DFT results

alpha-quartz SiO2 in P3221, pair made of the F interstitial and the H interstitial (F_{i}–H_{i}), charge 0, C1 symmetry, local vibrational mode: the highest of 3, mainly a stretch of O-H
functional: r2SCAN
H→D isotope shift of the defect's harmonic vibrational frequency: -997.7 cm-1
harmonic H/D frequency ratio with the defect's H replaced by D: 1.373
harmonic wavenumber shift Δν for ¹⁸O-for-¹⁶O substitution at one oxygen atom 0.97 Å from the defect's hydrogen: -12.0 cm-1

diamond cubic Si in Fd-3m, pair made of substitutional S and the H interstitial (S_{Si}–H_{i}), charge +1, C3v symmetry, local vibrational mode: the 2nd highest of 2, a bend or wag of H across its bond to Si, 2-fold degenerate
functional: r2SCAN
H→D isotope shift of the defect's harmonic vibrational frequency: -225.4 cm-1
harmonic H/D frequency ratio with the defect's H replaced by D: 1.397

4H-SiC in P63mc, pair made of B at the Si position and a C-on-Si antisite defect (B_{Si}–C_{Si}), 4H polytype, charge +1, C1 symmetry, local vibrational mode: the 5th highest of 5 found about its light atoms, mostly of atoms other than the defect's C and B, in a phonon gap
functional: r2SCAN
remark: its lab check passed, but had no case like this; the structure may be metastable in r2SCAN; the structure changed as it relaxed; further local modes may be missing
change in harmonic wavenumber when the defect's boron-11 atom is replaced by boron-10: 1.8 cm-1

baddeleyite-type HfO2, pair made of C at the O position and Nb at the Hf position (C_{O}–Nb_{Hf}), charge +2, at a 3-fold site of O, C1 symmetry, local vibrational mode: the only one, mainly a stretch of O-C
functional: r2SCAN
remark: its lab check passed, but had no case like this
change in harmonic wavenumber when the defect's carbon-12 atom is replaced by carbon-13: -22.9 cm-1
harmonic wavenumber shift Δν for ¹⁸O-for-¹⁶O substitution at one oxygen atom 1.42 Å from the defect's carbon: -17.3 cm-1